First-principles data

At the a mean-field microkinetic model on RPBE//rev-vdW-DF2 (worse than guessing on published processes) level, thermal ALD of ruthenium on (10-15)-oriented ruthenium by sequential exposure to Ru(acac)2(CO)2 and Al(CH3)3 (doses: 10 Pa for 2 s then 100 Pa for 10 s, with 5 s purges, acac: acetylacetonate) (remark: this model missed its lab check; every site acts as a step edge in the model; the precursor already loosens a ligand as it lands; the model has no sink for the precursor's carbon, so any that stays limits growth; no growth of Ru, with solid C favoured; that may be false, as this functional puts deposition too far uphill) shows a net Ru growth per cycle (100 °C) of 0.00 atoms/nm², a net Ru growth per cycle (200 °C) of 0.00 atoms/nm², a net Ru growth per cycle (300 °C) of 0.00 atoms/nm² and a net Ru growth per cycle (400 °C) of 0.00 atoms/nm².